At the r2SCAN+rVV10 with HSE06 band edges level, substitutional Ru on the Zn site (Ru_Zn) in MgZnSe₂ [P-4m2] (alloy with an ordered atomic arrangement) (remark: less sure for a partly filled d or f shell; the host's gap may be too narrow) shows a charge-state transition level (+/2+) referenced to the VBM of 0.59 eV, a charge-state transition level (+/2+) under the CBM of 2.35 eV, a charge-state transition level (0/+) referenced to the VBM of 1.09 eV, a charge-state transition level (0/+) under the CBM of 1.85 eV, a charge-state transition level (-/0) referenced to the VBM of 2.31 eV and a charge-state transition level (-/0) under the CBM of 0.63 eV.